First-principles data

r²SCAN+rVV10 run on ZrTeS in P21/m, orbitals: S Te Zr finished: share of Zr d at the bottom of a free layer's empty states = 78 %